Within r2SCAN meta-GGA, Ti substituting for Al at the coincidence interface of Al3Sc(111) with Ti(0001) (substituting for Al 1.2 Å from the interface plane, one solute atom per 0.87 nm², matched at 1:4 surface cells, rotated by 0°, Ti strained by -1.6% and -1.6%) (remark: not checked against measurements; an idealized interface, with no sites tried inside the Ti) is found to have a segregation energy from substitutional solution in the Al3Sc bulk (negative when the solute is bound) of 0.08 eV. An O atom (neighbours Ga at 1.85 Å (which has 4 O), In at 2.14 Å (5 O), In at 2.18 Å (5 O); 2.61 Å from the defect) at an O vacancy (charge 0; the missing O was bonded to 3 In and 1 Ga; nearest metals In at 1.5 Å, In at 2.4 Å, Ga at 2.5 Å, In at 2.6 Å and In at 2.8 Å) in In-Ga-O in the amorphous phase (In:Ga at. ratio 3:1) was studied in r2SCAN meta-GGA (remark: not checked against measurements; a learned potential made the glass; it may ionize in a larger cell; includes a lasting rearrangement of the glass; with the core hole its sign may differ), where its initial-state O 1s binding energy relative to the average for oxygen in the defect-free film equals 0.36 eV and its initial-state O 1s core-level shift (CLS) from the same atom's binding energy in the pristine structure equals 0.66 eV. Within PBEsol on r2SCAN+rVV10 geometries, rock-salt MgO with 1 Zr for Mg and 2 Li for Mg in 16 formula units (lowest arrangement found, stress-free, space group Cm, pseudocubic axes a ≤ b ≤ c) (remark: this method missed its lab check) is found to have an a-axis high-frequency permittivity ε∞ of 3.36, a bb component of the electronic dielectric tensor of 3.35 and an ε∞ (E ∥ c) of 3.36. Within r2SCAN meta-GGA, a Si dangling bond (backed by three Si, a centre of the Pb family) with added OH near the interface of Si2N2O/Si(001) (0.9 Å into the Si from interface 1) (remark: one site in one model; its depth differs with its charge; this method missed its lab check) is found to have a relaxed O-H bond length, charge 0 of 0.966 Å, a harmonic O-H stretching-mode wavenumber (q = 0) of 3718 cm^-1, an anharmonic O-H stretch LVM frequency, charge state 0 of 3530 cm^-1, a harmonic O-D stretch wavenumber at charge state 0 of 2707 cm^-1 and a ν_anh(O-D), charge 0 of 2607 cm^-1. the reaction CN* → C* + N* on Al/Cu-terminated θ-CuAl2(101) was studied in RPBE//rev-vdW-DF2 (remark: not checked against measurements; the surface itself rearranges), where its surface reaction energy ΔE, each adsorbate in its own cell equals -0.15 eV. The removal of one surface atom as H2O(g) on initially bare monoclinic WO3 (001) surface at a HF coverage of 5.5 nm⁻² (1.08 nm² cell) was studied in HSE06//r2SCAN+rVV10 (remark: not checked against measurements; an upper bound), where its ΔE_removal at the most favorable site found, with any ligands drawn from the surface equals 1.02 eV. Within PBEsol on HSE06 geometries, Mg on Si's site next to interstitial C in 4H-SiC in P63mc (4H polytype, charge +1, spin 1/2, on the quasi-cubic site of Si, about Cs symmetry, nucleus: C with 1 C at 1.52 Å and 3 Si at 1.91 to 1.95 Å, 1.52 Å from the atom with the most spin) is found to have an A_iso(¹³C) of 0.81 MHz, a dipolar part of the ¹³C hyperfine interaction, (A∥ − A_iso)/2 of 7.26 MHz and an atomic spin population (Voronoi partitioning) of 0.074 electrons. Within harmonic transition-state theory on r2SCAN+rVV10//rev-vdW-DF2, the reaction RuCl2(CO)3* → RuCl2(CO)2* + CO* on Ru(0001) precovered with 3.9 CH3 per nm² (1.02 nm² cell) (remark: the same calculation in rev-vdW-DF2 missed its lab check on clean surfaces' barriers; it may split as it lands; may be too fast, as any rise to the separated fragments isn't counted) is found to have a log10(k1/s⁻¹), forward step, T = 200 °C of 10.3, a log10(k1/s⁻¹), forward step, T = 300 °C of 10.7 and a log10(k1/s⁻¹), forward step, T = 400 °C of 10.9.